DFT results

Crystal & Method & Work of separation [J/m²] & Shortest distance across [Å] & Contact potential [eV] \\
\hline
orthorhombic YGe(010) grown on trigonal Ta₂C(011̄1) & r²SCAN+rVV10 & 3.12 & 2.14 & -0.0774 \\